DFT results

1. Mg4AlSb (R-3m), Li dopant on a Mg site (10-fold site), 1 in every 16 substituted: PBE (remark: doubtful: it includes the strain energy of another functional's geometry) substitution energy -0.16 eV
2. InGa3S4 (P3m1), Pb substituting for In, 1 in 4: rev-vdW-DF2 (remark: doubtful: it includes the strain energy of another functional's geometry) substitution energy 1.64 eV
3. SnGe7 (R3m), Ga substituting for Sn, 1 in 4: PET-OMat-S (machine-learned potential) substitution energy -0.19 eV
4. Ca2ZnP2 (I4/mmm), Ag dopant on a Ca site, 1 in every 10 substituted: PBEsol substitution energy 3.37 eV
5. ordered Ge1.5Si1.5N4 (C2), B dopant on a Si site (site 2 of 2), 1 in every 6 substituted: MACE-MPA-0 (machine-learned potential) substitution energy 2.16 eV
6. SnSi3CGe3 (Pmm2), In dopant on a Sn site, 1 in every 4 substituted: PBEsol substitution energy -0.20 eV
7. La2TiMoN4 (P-6m2), S dopant on a N site (next to 3 La, 1 N and 3 Ti), 1 in every 16 substituted: PET-MAD-S 1.6 (machine-learned potential) substitution energy 0.64 eV
8. InGa2AlAs4 (R3m), Hg substituting for Ga (site 1 of 4), 1 in 12: PET-OMat-S+D3(BJ) (machine-learned potential) substitution energy 1.27 eV
9. ordered Mg0.875Zn0.125O (P2/m), P dopant on an O site (site 4 of 4), 1 in every 16 substituted: PBEsol substitution energy 9.32 eV
10. shandite Ni3Sn2S2, Sb dopant on a Sn site (8-fold site), 1 in every 8 substituted: PET-OMat-S (machine-learned potential) substitution energy 0.50 eV
11. AlPO4 (aluminum orthophosphate) (I-4), Ga dopant on an Al site, 1 in every 5 substituted: PBE (remark: doubtful: it includes the strain energy of another functional's geometry) substitution energy 3.30 eV
12. NbSnS2 (P63/mmc), Mn dopant on a Sn site, 1 in every 8 substituted: SevenNet-l3i5 (machine-learned potential) substitution energy 0.93 eV
13. AlN (aluminium nitride) (Fm-3m), In dopant on an Al site, 1 in every 16 substituted: PET-MAD-S 1.6 (machine-learned potential) substitution energy 4.63 eV
14. Nb2WCN2 (Amm2), Sb dopant on a Nb site (next to 2 C and 4 N), 1 in every 10 substituted: r²SCAN+SOC (remark: doubtful: it includes the strain energy of another functional's geometry) substitution energy 5.74 eV
15. MoWN2 (P3m1), S substituting for N (site 2 of 4), 1 in 16: PBE substitution energy 1.99 eV
16. Ta3VO10 (Amm2), Mo dopant on a Ta site (site 3 of 3), 1 in every 9 substituted: r2SCAN substitution energy 2.58 eV